NdSbO4 in P2_1/c / hybrid DFT (HSE06) / cell volume per atom 13 A^3/atom